Simulation summary

gas-phase reaction between CrO₂Cl₂ and SiH₃ yielding CrO₂Cl and SiH₃Cl by abstraction
functional: ωB97X-D3(BJ)
Cr Hirshfeld charge (first product): 0.77 e
Si-Cl distance (new bond, second product): 2.05 Å
Mayer bond order of the second product's new silicon–chlorine bond: 1.13
partial atomic charge of silicon in the second product (Hirshfeld method): 0.34 e